Computed values

Task: estimate the DFT (PBEsol) result for MnRuO4 (Cmmm, no. 65) (remark: doubtful).
Answer: energy of formation -1.45 eV per atom

Q: What does r2SCAN meta-GGA give for Cd3Mg3SeTe5 (Cm, no. 8) (remark: doubtful: it includes the strain energy of another functional's geometry)?
A: The energy of formation is -0.85 eV per atom.